optB88-vdW//rev-vdW-DF2 run on loss of one I atom from adsorbed CH3CH2I to the Ir(111) surface, leaving C2H5* and I*, at a PF3 precoverage of 2.9 per nm², slab area 1.03 × 10⁻¹⁴ cm² per cell (remark: the same calculation in rev-vdW-DF2 missed its lab check on clean surfaces' barriers; any barrier to entering the layer is left out) finished: ETS relative to the gas-phase reactant = -0.62 eV
RPBE//rev-vdW-DF2 run on the reaction Ru(CH2CHCHCH2)(PhEt)* → Ru(CH2CHCHCH2)* + PhEt* on Ru(0001) precovered with 7.5 H per nm², 1.59 nm² cell, PhEt: ethylbenzene finished: ETS relative to the gas-phase reactant = -0.31 eV, transition-state energy relative to that on the clean surface, both referenced to the gas phase = 0.01 eV
r2SCAN+rVV10//rev-vdW-DF2 run on reaction Rh(CH2CHCHCH2)(Cp)* → Rh(CH2CHCHCH2)* + (Cp)* on Rh(111) precovered with 5.7 NH per nm², slab area 1.57 × 10⁻¹⁴ cm² per cell (remark: the same calculation in rev-vdW-DF2 missed its lab check on clean surfaces' barriers; the slab's lower magnetic state isn't used) finished: ETS relative to the gas-phase reactant = -1.37 eV, transition-state energy relative to that on the clean surface, both referenced to the gas phase = 1.91 eV
RPBE//rev-vdW-DF2 run on loss of one F atom from adsorbed MoOF4 to the Mo(110) surface, leaving MoOF3* and F*, at a CO precoverage of 10.7 per nm², slab area 1.12 × 10⁻¹⁴ cm² per cell (remark: any barrier to entering the layer is left out) finished: ETS relative to the gas-phase reactant = 1.44 eV